Simulation summary

When Pb2GaIn8 [C2/m] is calculated with r²SCAN, the density is 7.91 g/cm³, the atomisation energy per atom is 2.49 eV per atom and the DOS at E_F is 0.45 per eV per atom. When TiMnPbBaO6 [R3m] (double counting: following, bands: pbesol, kelvin: 600, wavelength: 633) is calculated with PBEsol+DMFT at 600 K with no U on the anions, paramagnetic, at long wavelengths, the static electronic refractive index (DFT+DMFT) is 2.84. We ran r²SCAN on BaPbHf2B4O12 [R32] and found that its volume per atom is 12.7 Å³ per atom. When NiMoB2O6 [R-3] (temperature: 300) is calculated with r2SCAN+U, the Γ_4ph/Γ_total of heat-carrying phonons at room temperature (r2SCAN+U, BTE) is 3.0 %, the phonon mean free path at 50% cumulative lattice thermal conductivity at room temperature (BTE, r2SCAN+U) is 51.8 nm and the relative increase in r²SCAN+U κ_ph at room temperature with isotope scattering switched off is 4.1 %. When TaTiO3N [P21] is calculated with r2SCANh, the low-frequency dielectric constant is 51.7. We ran r²SCAN on Zr2O3 [P42/nmc] and found that its density is 6.79 g/cm³, its formation energy with respect to competing phases is 25 meV atom⁻¹, its atomisation energy per atom is 7.35 eV per atom and its DOS at E_F is 0.16 per eV per atom. When Cs6K4Pd3Pt2C10 [C2/m] is calculated with r²SCAN, the compression modulus is 36 GPa. We ran a photodiode's simulation (drift-diffusion, with HSE06's gap and AMSET on r2SCAN's bands) on Mo3La2O12 [C2/c] and found that its bandwidth (BW) as a photodiode is 0.12 GHz, its efficiency-bandwidth product is 0.12 GHz, its saturation photocurrent per unit area is 10.2 A/cm² and its quantum efficiency η at λ = 193 nm is 100 %. When Sn3GeTe4 [R3m] is calculated with r2SCAN+rVV10, the volume per atom is 31.2 Å³ per atom. We ran r²SCAN on ZnMg2Sb2 [P3m1] and found that its formation energy per atom is -0.35 eV per atom. When Ge4Te5 [P-3m1] is calculated with r2SCAN+rVV10, the formation energy per atom is -0.04 eV per atom. When AlHg2KTe4 [P3121] (temperature: 300) is calculated with r²SCAN, the r2SCAN BTE lattice thermal conductivity along c at room temperature is 0.16 W m⁻¹ K⁻¹. When BeSi2O5 [P2/c] is calculated with r²SCAN, the mass of H₂O taken up from ice in the first step relative to the material's initial mass is 3.1 %. We ran GGA-PBEsol on Y4N3 [I-43m] and found that its G-modulus is 89 GPa and its Young's modulus of elasticity is 215 GPa. We ran r2SCAN+rVV10 on Hf3NdS6 [I41/amd] and found that its compression modulus is 76 GPa. When LiVO2 [Cmc21] is calculated with r2SCAN+U, the net magnetic moment μ is 0.00 μB per atom. When a (101)-oriented surface of GaSbO4 [P-421m] is calculated with r2SCAN+rVV10, the surface energy σ is 1.60 J m-2. We ran r2SCAN+rVV10 on Be2NiCo [Fm-3m] and found that its net magnetic moment μ is 0.00 μB per atom. We ran r²SCAN on BaNi2Ge [P63/mmc] and found that its formation energy per atom is -0.37 eV per atom. We ran r2SCAN with the gap of G0W0 from r2SCAN, with independent particles on Pd2OCl2 [I41/amd] (gap: G0W0, wavelength: 193, period: 100, width: 30, height: 150) and found that its thin-film refractive index (n) at λ = 193 nm is 2.00 and its k_film(193 nm) is 1.25. We ran a learned potential, in random cells that it relaxed and DFT didn't on ScTi2B4C [R-3m] (pair: Sc Ti) and found that its chemical ordering energy from an ML potential on its own optimized structures, without DFT reoptimization is 30 meV atom⁻¹. When Ni3B [R-3c] is calculated with r²SCAN, the net magnetic moment μ is 0.00 μB per atom. When a (001)-oriented surface of PtMgO3 [C2/m] is calculated with r²SCAN, the E_vac − E_VBM is 7.74 eV. We ran r²SCAN on Rb2Pt2Ge [Immm] and found that its compression modulus is 47 GPa.